amorphous SiO2 with 4.1 OH per nm², band of the rock of CH3 bonded to Si (the higher in wavenumber of 2 such; 2 modes per cell) at the reacting site after the step O-H* + SiMe3(OEt) → O-SiMe2(OEt)* + CH4, 1.5 nm² cell / r2SCAN+rVV10 (remark: such values missed their lab check in r2SCAN+rVV10; one small patch, and a learned potential made the glass; the product may have lower forms) / position of the band's lowest-lying mode in the harmonic approximation 843 cm⁻¹ / highest harmonic normal-mode frequency within the band 864 cm⁻¹